Simulation summary

With ωB97M-V//ωB97X-D3(BJ), we obtain for the exchange reaction SiH(CH₃)₃(g) + AlH₃(g) → SiH₂(CH₃)₂(g) + AlH₂(CH₃)(g) a Eckart tunneling factor at the highest transition state (100 °C) of 1.1, a Eckart tunneling factor at the highest transition state (200 °C) of 1, a Eckart tunneling factor at the highest transition state (300 °C) of 1 and a Eckart tunneling factor at the highest transition state (400 °C) of 1.
With LC-ωPBE-D3(BJ)/SMD//B3LYP-D4, we obtain for the aqueous cleavage of the Si-C bond of Si(OH)3-CH2SiH3 (a cluster model of SiC or SiCO) by HF with H3O⁺ (3 further explicit waters, etchant at 1 mol/L, its parts already together, dissociative path) (remark: this method missed its lab check; no saddle was found, so a constrained structure stands in for it) a Gibbs energy of the second transition state relative to the separated reactants (Si-C breaks, 25 °C) of 148.9 kJ/mol.
With DD-RSH-CAM, we obtain for Ru on C's site in 4H-SiC [P63mc] (on the 2a site with 4 Si neighbours at a mean 1.89 Å) (remark: less sure for a partly filled d or f shell) a transition level above valence band (+2/+1) of 0.74 eV, a transition level below conduction band (+2/+1) of 2.59 eV, a transition level above valence band (+1/0) of 1.08 eV and a transition level below conduction band (+1/0) of 2.26 eV.
With harmonic transition-state theory on RPBE//rev-vdW-DF2, we obtain for the dissociation of SiOC(CH₃)(CHC(CH₃)(O))* into acac* and Si* on Ru(0001) (acac: acetylacetonate) a log10 of the forward rate constant in s⁻¹ (200 °C) of 7.6, a log10 of the forward rate constant in s⁻¹ (300 °C) of 8.6, a log10 of the forward rate constant in s⁻¹ (400 °C) of 9.2 and a log10 of the backward rate constant in s⁻¹ (300 °C, per site at unit coverages) of 8.4.
Calculations on a C atom (bonded to H, 2 C and Hf; one of 5 alike) of intact adsorbed HfCp(NMe2)3 on p(2×2) asymmetric-dimer reconstruction of clean Si(100) (coverage = 0.85/nm2) with r2SCAN on r2SCAN+rVV10 geometries (remark: partly dissociated, with a bond stretched by over 18%) yield a Bader charge of C (ground state) of -0.10 e and a range of the initial-state C 1s shifts over the like atoms (highest less lowest) of 0.16 eV.
Calculations on HF₂⁻-induced Si–H bond rupture in SiH(SiH₃)₂-H (a molecular model of silicon) in aqueous media (associative pathway, 6 additional explicit waters, etchant concentration 1 mol/L) with PBE0-D3(BJ)/SMD//B3LYP-D4 (remark: this method missed its lab check) yield a Gibbs energy of the reactant complex relative to the separated reactants (25 °C) of 32.2 kJ/mol, a Gibbs energy of the first transition state relative to the separated reactants (Si-F forms, 25 °C) of 82.2 kJ/mol, a Gibbs energy of the intermediate relative to the separated reactants (adduct, 25 °C) of 68.0 kJ/mol, a Gibbs energy of the second transition state relative to the separated reactants (Si-H breaks and H transfer, 25 °C) of 83.0 kJ/mol and a Gibbs energy of the product complex relative to the separated reactants (25 °C) of -15.8 kJ/mol.
Calculations on a C atom (bonded to H and 2 N) of intact adsorbed imidazole on dried amorphous SiO2, with strained, exposed Si and 1.4 free OH per nm² (coverage 0.69 per nm²) with PBEsol ΔSCF on r2SCAN+rVV10 geometries (remark: not checked against measurements; one small patch, and a learned potential made the glass; the surface is metastable, as it has a lower form) yield a core-level C 1s binding-energy shift (relative to C bonded to H and 2 N in gaseous imidazole) of 1.73 eV.
Calculations on cleavage of the Ge(OH)–H bond in gas-phase GeH(OH) with ωB97M-V//ωB97X-D3(BJ) (remark: not checked against measurements) yield a bond dissociation energy at 0 K of 2.85 eV.
With ωB97M-V//ωB97X-D3(BJ), we obtain for the gas-phase ion-pair formation e⁻ + WO2Me → WO2⁻ + CH3⁺ + e⁻ (remark: not checked against measurements) a thermochemical threshold energy at 0 K of 10.97 eV.
Calculations on an O atom (bonded to 2 In, 1 Ga and 1 Zn; 2.53 Å from the defect) at an O vacancy holding two H (charge 0; as two H on metals; the missing O was bonded to 2 In and 2 Zn; nearest metals Zn at 2.1 Å, In at 2.2 Å, Zn at 2.6 Å, In at 3.2 Å and Ga at 3.4 Å) in amorphous InGaZnO₄ with a low mass density of 5.24 g cm⁻³ with HSE06 on r2SCAN geometries (remark: such values missed their lab check; a learned potential made the glass; includes a lasting rearrangement of the glass) yield a quadrupole coupling C_Q of ¹⁷O of 0.97 MHz.
With HISS + transition-state theory with r2SCAN prefactors, we obtain for H_i defect in amorphous In-Ga-Zn oxide, cation ratio In:Ga:Zn = 3:1:2 (number of atoms: 168, sample index: 3) (remark: a learned potential made the glass; the activation energy is too high, to judge by measurements; corrected for the glass's own relaxation) an activation energy of the defect's diffusivity (charge +1, 100 to 400 °C) of 1.43 eV and a log10 of the diffusivity's Arrhenius prefactor in cm²/s (charge +1, 100 to 400 °C) of -1.3.
Calculations on AlHCl₂* dissociation to AlCl₂* + H* on the NiAl(110) surface exposing both Al and Ni with harmonic transition-state theory on RPBE//rev-vdW-DF2 yield a log10 of the forward rate constant in s⁻¹ (200 °C) of 13.0, a log10 of the forward rate constant in s⁻¹ (300 °C) of 13.0, a log10 of the forward rate constant in s⁻¹ (400 °C) of 13.1, a log10 of the backward rate constant in s⁻¹ (300 °C, per site at unit coverages) of 11.5 and a log10 of the reaction probability per collision from the gas (300 °C) of 0.0.
Calculations on a Ga atom occupying a Hf lattice site in orthorhombic ordered Hf₀.₅Zr₀.₅O₂ [Cmmm, #65] with DD-RSH-CAM (remark: the carriers may be the host's own; a charge may not be stable; this method missed its lab check) yield a transition level above valence band (-1/-3) of 6.04 eV and a transition level below conduction band (-1/-3) of 0.41 eV.
Calculations on the reaction cyclo[CH(SiCl2)CHCHCHCH]* → cyclo[CH(SiCl)CHCHCHCH]* + Cl* on Si-terminated hexagonal MoSi2(10-11) with optB88-vdW//rev-vdW-DF2 (remark: the same calculation in rev-vdW-DF2 missed its lab check) yield an activation barrier from the adsorbed reactant of 0.15 eV.
Calculations on the reaction Ir(C2H4)2(Cp)* → Ir(cyclo[CCHCHCHCH])(C2H4)2* + H* on Ir(211) precovered with 5.5 H per nm² (periodic surface cell of 1.82 square nanometres) with rev-vdW-DF2 (remark: this method missed its lab check on clean surfaces' barriers; the clean surface's value is doubtful; it binds differently on the clean surface) yield an energy of the transition state less that on the clean surface, both relative to the gas of 1.37 eV.
Calculations on Mo-site Si in free-standing 2H-MoTe₂ single layer with rev-vdW-DF2 (remark: not checked against measurements) yield a formation energy when neutral (from diamond-structure Si and bcc Mo) of 2.85 eV.
Calculations on an isolated pair of neutral Mn and Xe atoms (lowest electronic state found, head-on collision, by centre-of-mass energy) with scalar-relativistic r2SCAN (remark: not checked against measurements) yield a distance of closest approach (at 1000 eV) of 0.620 Å and a distance of closest approach (at 3000 eV) of 0.4439 Å.
With r2SCAN-D4//PBE0-D3(BJ), we obtain for the gas-phase reaction Ta(OEt)5 → Ta(OH)(OEt)4 + C2H4 (remark: not checked against measurements) a reaction enthalpy at 298 K of 69.1 kJ/mol.
Calculations on H2O adsorbed on a full inhibitor layer of (dimethylamino)trimethylsilane (bound by SiMe3(NMe2) → SiC5H14N* + ½ H2; 2.0 per nm²) on clean (110) facet of Mo (1.54 nm² periodic slab model) with r2SCAN+rVV10 (remark: this method missed its lab check on layers' densities and losses; includes a rearrangement of the surface) yield a molecular adsorption energy (negative if bound) of -0.40 eV.
Calculations on O₃ adsorbed on the clean RuAl(110) surface (coverage 1.00 per nm², reacted: split into 3 × O (on Al and Ru), 2 O-O bonds opened) with vdW-DF2 (remark: the same calculation in r2SCAN+rVV10 missed its lab check) yield a reactive adsorption energy from the gas (negative if exothermic) of -11.15 eV.
Calculations on sphalerite-type Ga₀.₇₅Sc₀.₂₅N with B occupying 16.7% of the cation sublattice (cell and ions relaxed to zero stress, single Ga₂₈Sc₁₂B₈N₄₈ SQS cell) with HSE06 on r2SCAN+rVV10 geometries (remark: not checked against measurements) yield a highest filled level relative to the wurtzite phase's (aligned at the anions) of 0.61 eV and a lowest empty level relative to the wurtzite phase's (aligned at the anions) of -0.24 eV.
With B3LYP-D4/C-PCM with no outer waters, we obtain for the monoanion [Sb(HO₂)(OH)₅]⁻ in water solution (octahedral, singlet, ligand bound by 1 O, protonated at O; ligand, in any protonation state: peroxide) a O-H bond length of the most positive H of 0.979 Å, a zero-point energy of 216.9 kJ/mol and a coordination number of Sb of 6.
Calculations on non-polar orthorhombic (Pbcn) HfO2 with Al on 6.25% of the cation sites, Ti on 3.12% of the cation sites and compensating vacancies on 1.56% of the O sites (stress-free, one quasi-random Hf29Al2TiO63 cell) with DFT-r2SCAN (remark: not checked against measurements) yield an energy relative to the polar Pca21 phase of 7.4 meV per formula unit.
With DFT-r2SCAN, we obtain for Al [Fm-3m] (in biaxial tension in (110), equal strains in the plane, free along its normal) a biaxial modulus (at small strain) of 166 GPa.